First-principles data

## AuInLa2Ru (P21/m)
r2SCAN meta-GGA results
unsigned quadrupole coupling constant (QCC) of In: 351 MHz
highest In NQR frequency: 58.5 MHz

## As2GeNi8 (C2/m)
r2SCAN meta-GGA results
unsigned quadrupole coupling constant (QCC) of As: 26.0 MHz
highest As NQR frequency: 14.4 MHz

## CsRbHI3 (Cmcm)
r²SCAN+rVV10 results
unsigned quadrupole coupling constant (QCC) of Rb: 17.1 MHz
highest Rb NQR frequency: 8.57 MHz
H-site Vzz: 0.39 ×10²¹ V/m²
η of the EFG at H: 0.05
unsigned quadrupole coupling constant (QCC) of H: 0.027 MHz
highest H NQR frequency: 0.020 MHz

## Na2Pb3ThS6 (C2/m)
r²SCAN+rVV10 results
unsigned quadrupole coupling constant (QCC) of Th: 561 MHz
highest Th NQR frequency: 152 MHz

## Ga2Ru3Sc (Cmmm)
r2SCAN meta-GGA results
unsigned quadrupole coupling constant (QCC) of Ga: 9.01 MHz
highest Ga NQR frequency: 4.70 MHz

## C5H11CoNO7S (P21)
r²SCAN+rVV10 results
unsigned quadrupole coupling constant (QCC) of Co: 119 MHz
highest Co NQR frequency: 24.8 MHz
S-site Vzz: -25.4 ×10²¹ V/m²
η of the EFG at S: 0.66
unsigned quadrupole coupling constant (QCC) of S: 42.6 MHz
highest S NQR frequency: 22.8 MHz

## InNa2SbSe4 (P2/m)
r²SCAN+rVV10 results
unsigned quadrupole coupling constant (QCC) of Sb: 15.4 MHz
highest Sb NQR frequency: 4.47 MHz

## Al2Co2MnPt2Ti (P-4m2)
r2SCAN meta-GGA results
unsigned quadrupole coupling constant (QCC) of Mn: 2.56 MHz
highest Mn NQR frequency: 0.768 MHz
Co-site Vzz: 0.92 ×10²¹ V/m²
η of the EFG at Co: 0.08
unsigned quadrupole coupling constant (QCC) of Co: 9.31 MHz
highest Co NQR frequency: 1.99 MHz

## Th2Ni4ZnSi3 (P-4m2)
r2SCAN meta-GGA results
unsigned quadrupole coupling constant (QCC) of Zn: 5.38 MHz
highest Zn NQR frequency: 1.61 MHz

## La2MoO12Te3 (Pnma)
r2SCAN meta-GGA results
unsigned quadrupole coupling constant (QCC) of Mo: 1.30 MHz
highest Mo NQR frequency: 0.389 MHz

## AlMoV6 (Amm2)
r2SCAN meta-GGA results
unsigned quadrupole coupling constant (QCC) of Al: 2.42 MHz
highest Al NQR frequency: 0.704 MHz

## CaO6RuSrY (Pc)
r2SCAN meta-GGA results
unsigned quadrupole coupling constant (QCC) of Ru: 9.10 MHz
highest Ru NQR frequency: 2.43 MHz

## AuSbSrTe3 (P21/m)
r²SCAN+rVV10 results
unsigned quadrupole coupling constant (QCC) of Sb: 86.6 MHz
highest Sb NQR frequency: 25.9 MHz

## B2CoTa2 (P4/mbm)
r2SCAN meta-GGA results
unsigned quadrupole coupling constant (QCC) of Co: 14.2 MHz
highest Co NQR frequency: 3.05 MHz
B-site Vzz: -0.37 ×10²¹ V/m²
η of the EFG at B: 0.71
unsigned quadrupole coupling constant (QCC) of B: 0.364 MHz
highest B NQR frequency: 0.196 MHz

## TaVGeC (P63mc)
r2SCAN meta-GGA results
unsigned quadrupole coupling constant (QCC) of V: 0.218 MHz
highest V NQR frequency: 0.047 MHz
Ge-site Vzz: -14.1 ×10²¹ V/m²
η of the EFG at Ge: 0.00
unsigned quadrupole coupling constant (QCC) of Ge: 66.6 MHz
highest Ge NQR frequency: 11.1 MHz

## CuHfPd2 (P4/mmm)
r2SCAN meta-GGA results
unsigned quadrupole coupling constant (QCC) of Pd: 90.4 MHz
highest Pd NQR frequency: 27.1 MHz
Cu-site Vzz: 6.63 ×10²¹ V/m²
η of the EFG at Cu: 0.00
unsigned quadrupole coupling constant (QCC) of Cu: 35.3 MHz
highest Cu NQR frequency: 17.6 MHz

## C12H10N2O4SZn (C2/c)
r²SCAN+rVV10 results
unsigned quadrupole coupling constant (QCC) of Zn: 9.69 MHz
highest Zn NQR frequency: 2.82 MHz
S-site Vzz: -3.12 ×10²¹ V/m²
η of the EFG at S: 0.77
unsigned quadrupole coupling constant (QCC) of S: 5.23 MHz
highest S NQR frequency: 2.86 MHz

## CrLa2NpS6 (P21/c)
r2SCAN meta-GGA results
unsigned quadrupole coupling constant (QCC) of Cr: 5.84 MHz
highest Cr NQR frequency: 3.00 MHz

## LaLi3Se3 (R-3)
r2SCAN meta-GGA results
unsigned quadrupole coupling constant (QCC) of La: 13.7 MHz
highest La NQR frequency: 2.94 MHz
Se-site Vzz: 3.16 ×10²¹ V/m²
η of the EFG at Se: 0.29

## MgMoRu2 (P4/mmm)
r2SCAN meta-GGA results
unsigned quadrupole coupling constant (QCC) of Mo: 0.837 MHz
highest Mo NQR frequency: 0.251 MHz
Ru-site Vzz: -1.44 ×10²¹ V/m²
η of the EFG at Ru: 0.00
unsigned quadrupole coupling constant (QCC) of Ru: 16.0 MHz
highest Ru NQR frequency: 4.79 MHz

## La2Y3Co2 (C2/m)
r2SCAN meta-GGA results
unsigned quadrupole coupling constant (QCC) of Co: 88.6 MHz
highest Co NQR frequency: 19.0 MHz

## AlB2Co5Sc2 (P4/mbm)
r2SCAN meta-GGA results
unsigned quadrupole coupling constant (QCC) of Al: 3.89 MHz
highest Al NQR frequency: 1.17 MHz
B-site Vzz: 0.18 ×10²¹ V/m²
η of the EFG at B: 0.35
unsigned quadrupole coupling constant (QCC) of B: 0.180 MHz
highest B NQR frequency: 0.092 MHz

## Ir2La2Mg (C2/c)
r2SCAN meta-GGA results
unsigned quadrupole coupling constant (QCC) of Mg: 13.2 MHz
highest Mg NQR frequency: 3.87 MHz

## C12H14CaN2O8 (C2/m)
r²SCAN+rVV10 results
unsigned quadrupole coupling constant (QCC) of N: 3.53 MHz
highest N NQR frequency: 3.06 MHz

## HfNb2Ti4 (R-3m)
r2SCAN meta-GGA results
unsigned quadrupole coupling constant (QCC) of Nb: 0.722 MHz
highest Nb NQR frequency: 0.120 MHz

## N4Ti2Zr (Cmcm)
r2SCAN meta-GGA results
unsigned quadrupole coupling constant (QCC) of Ti: 6.12 MHz
highest Ti NQR frequency: 1.27 MHz

## AlGaPdSr (R3m)
r2SCAN meta-GGA results
unsigned quadrupole coupling constant (QCC) of Pd: 81.1 MHz
highest Pd NQR frequency: 24.3 MHz
Ga-site Vzz: 7.02 ×10²¹ V/m²
η of the EFG at Ga: 0.00
unsigned quadrupole coupling constant (QCC) of Ga: 29.0 MHz
highest Ga NQR frequency: 14.5 MHz

## AsCr2Na2S6 (C2/m)
r2SCAN meta-GGA results
unsigned quadrupole coupling constant (QCC) of Cr: 3.77 MHz
highest Cr NQR frequency: 1.91 MHz
As-site Vzz: -2.50 ×10²¹ V/m²
η of the EFG at As: 0.27
unsigned quadrupole coupling constant (QCC) of As: 18.8 MHz
highest As NQR frequency: 9.50 MHz

## As3BiRh4Sr2 (P-4m2)
r2SCAN meta-GGA results
unsigned quadrupole coupling constant (QCC) of Bi: 559 MHz
highest Bi NQR frequency: 93.1 MHz

## CdI2-type titanium dichloride
r²SCAN+U+rVV10 results
unsigned quadrupole coupling constant (QCC) of Cl: 1.77 MHz
highest Cl NQR frequency: 0.941 MHz

## Ca2CuHfSe5 (Cmc21)
r2SCAN meta-GGA results
unsigned quadrupole coupling constant (QCC) of Hf: 671 MHz
highest Hf NQR frequency: 144 MHz

## Ba2MnNpS6 (C2/m)
r2SCAN meta-GGA results
unsigned quadrupole coupling constant (QCC) of Mn: 3.02 MHz
highest Mn NQR frequency: 0.823 MHz